Sr2CdSbP (Cmc21)
functional: r2SCAN+rVV10
lowest zone-centre optical mode frequency: 50 cm⁻¹
maximum phonon frequency ω$_{max}$ at Γ (with NAC): 274 cm⁻¹

HfCl4 (P2/c)
functional: r2SCAN+rVV10
static dielectric constant: 5.5

PbAc2Th2O6 (I4/mmm), wavelength: 633, thickness: 200
functional: PBEsol, for the best-conducting or the mean polarisation
lowest plasmon energy for the electric field along the most conductive direction or averaged over directions: 1.52 eV

GeBrF (Pnma, #62)
functional: r2SCAN+rVV10
volume: 22.4 Å^3/atom

CsYMgTe$_{3}$ (Cmcm, #63)
functional: DFT-r2SCAN
net spin moment: 0.00 μ_B/atom

Al$_{4}$O$_{2}$(BO$_{4}$)(BO$_{3}$) (Cmc2$_{1}$, #36), temperature: 300, bands: hse06, carriers: holes, doping: 19
functional: AMSET (r2SCAN's bands fitted to HSE06's, with spin-orbit coupling)
AMSET thermopower at room temperature for 10¹⁹ cm⁻³ hole doping: 485 μV/K
peak thermoelectric power factor (PF) for holes calculated with AMSET at room temperature: 7.7 μW/(cm K²)
dimensionless figure of merit at room temperature, optimized over hole concentration, for an assumed phonon thermal conductivity: 0.20

hexagonal perovskite Ba$_{5}$Ta$_{4}$O$_{15}$
functional: DFT-r2SCAN
static dielectric constant: 38.9
expt.: static permittivity 30 (ceramic, at microwave frequencies)

BaPdH$_{2}$ (P4/mmm, #123)
functional: DFT-PBEsol
net spin moment: 0.00 μ_B/atom